Computed values

LDA run on HfTiV2O8 (Pm) finished: magnetic moment per atom = 0.2 μB per atom
r2SCAN run on Sc5 Si1 Te5 (C2/m) finished: computed band gap = 0.0 eV